[r2SCAN+rVV10] a single Ag adatom at a close-packed step of Au(100): distance to the nearest Au atom at the step's foot = 2.74 Å, Bader charge at the step's foot = 0.27 e, size of the Hirshfeld local spin moment at the step foot = 0.00 μ_B